Computed values

[DFT (r2SCAN)] Au2PtPd3Hf2 in C222: average distance d_avg from Pt to the 12 nearest atoms = 2.860 angstrom
[DFT (r2SCAN)] Mn3PdPt2Ni6 in C2/m: average distance d_avg from Pt to the 12 nearest atoms = 2.607 angstrom, average distance d_avg from Pd to the 12 nearest atoms = 2.609 angstrom
[DFT (r2SCAN)] In4Pt5Pd3 in P-1: average distance d_avg from Pt to the 12 nearest atoms = 2.870 angstrom
[DFT (r2SCAN)] Pt5CoMo2 in Amm2: average distance d_avg from Pt to the 12 nearest atoms = 2.761 angstrom
[DFT (PBEsol)] PtNiNb in C2/c: average distance d_avg from Pt to the 12 nearest atoms = 2.720 angstrom, average distance d_avg from Ni to the 12 nearest atoms = 2.713 angstrom